1. trigonal Cu2InGaO4 (P-3m1, No. 164), [0001] axis strained uniaxially by -1%: DFT (PBEsol) CBM effective mass 0.48 mₑ